First-principles data

formula	space group	case	method	computed band gap [eV]
Sr3Pd6Sn3AsP2	Fmm2	-	SOGGA	0.0
ordered Mg₀.₂Cd₀.₈O	No. 87	-	HSE12	1.8
In2TeSe	P-3m1	sheet, 1 layer	HSEsol	1.8
CrZrTaC3	Imm2	(010) surface, 6.7 Å film	r2SCAN+rVV10	0.0